[RPBE//rev-vdW-DF2] the reaction Ni(CH2CHCH2)2* → Ni(CH2CHCH2)(CH2CHCH)* + H* on Ni/Si-terminated NiSi(111) precovered with 2.6 N(CH3)2 per nm², 1.16 nm² cell (remark: the layer rearranges into a higher form than its reference, and a lower one may exist; any barrier to entering the layer is left out): saddle-point energy with respect to the gaseous reactant = 1.64 eV
[RPBE on rescaled r²SCAN geometries] hexagonal AlTi2C in P6_3/mmc, interstitial He, lowest-energy site, He coordinated by 2 Ti and 3 Al, relative to He gas (remark: not checked against measurements): energy of solution ΔE_sol (ZPE not included) = 2.56 eV, ZPE-corrected solution energy (ZPE from r2SCAN) = 2.63 eV
[optB88-vdW//rev-vdW-DF2] reaction Ru(CH2CHCHCH2)(PhEt)* → Ru(PhEt)* + CH2CHCHCH2* on Ru(0001) precovered with 7.5 H per nm², 1.59 nm² cell, PhEt: ethylbenzene (remark: the same calculation in rev-vdW-DF2 missed its lab check on clean surfaces' barriers; a bond is so stretched that an adsorbate may be little more than its pieces; the barrier may be far too high, as the path may not begin at the reactant's lowest pose; DFT didn't follow the whole path): activation energy from the adsorbed reactant = 1.13 eV
[a mean-field microkinetic model on optB88-vdW//rev-vdW-DF2 (worse than guessing on published processes)] thermal TiBr4/SiH3N(CH3)2 ALD of TiSi2 on C54-TiSi2(131) with Si/Ti termination (a < b < c setting), doses: 10 Pa for 2 s then 100 Pa for 10 s, with 5 s purges (remark: this model missed its lab check; saturation is unsure, as dense layers rebuild the surface; no growth of TiSi2, with solid C favoured; that may be false, as this functional puts deposition too far uphill; not yet steady): net areal density of Si atoms added per cycle at 300 °C = 0.029 atoms/nm², net areal density of Ti atoms added per cycle at 300 °C = 0.015 atoms/nm²
[ωB97M-V/SMD//B3LYP-D4] the fourth transition state in the aqueous oxidation of the Ga-N bond of GaCl2(H2O)-NH2 (a cluster model of GaN) by Br2, 3 further explicit waters, etchant at 1 mol/L, multistep oxidation; at this point: Ga-N breaks (remark: the vibrations don't confirm a saddle): WBI of the Ga–N bond to the leaving group = 0.07, q_IAO(central Ga) = 0.84 e, IAO-derived partial atomic charge on the N being displaced = -0.68 e
[rev-vdW-DF2] bare Ir(111), ordered monolayer of the alkyne C20H38 (R-C≡CH → RCC* + ½ H2, R = octadecyl), 4.49 molecules per nm², 2 per cell: no. of gauche bonds in tails = 0 per cell, mean count of surface attachment bonds = 4.5 per molecule, average C–Ir bond length (molecule–surface) = 2.12 Å
[HSE06 hybrid DFT] zinc-blende GaAs in F-43m, interstitial Rh, in its lowest form at each charge: relaxation volume of the defect with charge +1, electron chemical potential at the VBM = 9.9 Å³, relaxation volume in charge state +1 with the Fermi level at the conduction band minimum = 28.7 Å³, rate of change of the formation energy with equibiaxial tensile strain in (001), charge +1, Fermi level at the top of the valence band = -51 meV/%, linear coefficient of E_f(ε) for uniaxial stress in the [110] direction, ε > 0 in tension, charge state +1, ε_F at the VBM = -25 meV/%
[r2SCAN meta-GGA] monoclinic HfO2, defect pair of S substituting for O and In substituting for Hf, charge state +3, at the O site coordinated by 4 Hf at 2.14–2.25 Å: net Bader charge of one oxygen atom located 4.7 Å from the centre of the defect = -1.28 e, net Bader charge of one hafnium atom located 4.9 Å from the centre of the defect = 2.67 e, net Bader charge of one oxygen atom located 5.7 Å from the centre of the defect = -1.33 e